First-principles data

Crystal & Theory & Remark & Schottky barrier Φ$_{n}$ [eV] & Schottky barrier Φ$_{p}$ [eV] \\
\hline
P63/mmc Mg(0001) on R-3m RbTbSe2(0001) & r2SCAN+rVV10 with HSE06 band edges & this method failed a lab check: a barrier's change between two metals on one substrate; 4f levels left out & 2.49 & 0.0532 \\
hexagonal LaCu$_{2}$(10$\bar{1}$0)/orthorhombic MoO$_{3}$(100) & r2SCAN+rVV10 with HSE06 band edges & this method failed a lab check: a barrier's change between two metals on one substrate & 0.150 & 3.05 \\
β-Mo$_{2}$N(100)/tetragonal La$_{2}$O$_{2}$Te(102) & r2SCAN+rVV10 with HSE06 band edges & this method failed a lab check: a barrier's change between two metals on one substrate & 1.28 & 1.33 \\
Fd-3m YRh2(110) on I-42d CuBS2(101) & r2SCAN+rVV10 with HSE06 band edges & this method failed a lab check: a barrier's change between two metals on one substrate & 1.65 & 1.08 \\
CsCl-type YbIn(110)/TiO$_{2}$(101) (I4$_{1}$/amd) & r2SCAN+rVV10 with HSE06 band edges & this method failed a lab check: a barrier's change between two metals on one substrate & 0.0769 & 3.52 \\
P42/mnm MoO2(100) on F-43m CdTe(110) & r2SCAN+rVV10 with HSE06 band edges & this method failed a lab check: a barrier's change between two metals on one substrate & 1.40 & -0.113 \\
hexagonal C(0001)/monoclinic Cu$_{2}$SiS$_{3}$(010) & r2SCAN+rVV10 with HSE06 band edges & this method failed a lab check: a barrier's change between two metals on one substrate & 0.880 & 1.63 \\
fcc Au(110)/cubic Cu$_{3}$TaSe$_{4}$(110), lattice match 2 & r2SCAN+rVV10 with HSE06 band edges & this method failed a lab check: a barrier's change between two metals on one substrate & 1.05 & 1.35 \\
fcc Pt(111)/orthorhombic CaH$_{2}$(100) & r2SCAN+rVV10 with HSE06 band edges & this method failed a lab check: a barrier's change between two metals on one substrate & 1.73 & 2.40 \\
I4/mmm MoSi2(001) on P213 OsSi(100) & r2SCAN+rVV10 with HSE06 band edges & this method failed a lab check: a barrier's change between two metals on one substrate & 0.691 & 0.103 \\
C15 YRh$_{2}$(110)/tetragonal Ba$_{3}$SiO$_{5}$(112) & r2SCAN+rVV10 with HSE06 band edges & this method failed a lab check: a barrier's change between two metals on one substrate & 1.37 & 3.57 \\
Fm-3m Au(111) on Fm-3m Mg2Sn(111) & r2SCAN+rVV10 with HSE06 band edges & this method failed a lab check: a barrier's change between two metals on one substrate & 0.0655 & -0.0244 \\
bcc Mo(110)/orthorhombic PdF$_{4}$(010) & r2SCAN+rVV10 with HSE06 band edges & this method failed a lab check: a barrier's change between two metals on one substrate & 0.989 & 1.97 \\
bcc Ta(110)/monoclinic Bi$_{2}$Se$_{3}$O$_{10}$(11$\bar{1}$) & r2SCAN+rVV10 with HSE06 band edges & this method failed a lab check: a barrier's change between two metals on one substrate & 1.51 & 3.18 \\
Cmcm YGe3(021) on F-43m SiGe(110) & r2SCAN+rVV10 with HSE06 band edges & this method failed a lab check: a barrier's change between two metals on one substrate & 0.485 & 0.523 \\
cubic RuAl(110)/orthorhombic In$_{4}$Te$_{3}$(010), lattice match 2 & r2SCAN+rVV10 with HSE06 band edges & this method failed a lab check: a barrier's change between two metals on one substrate & 0.0681 & 0.398 \\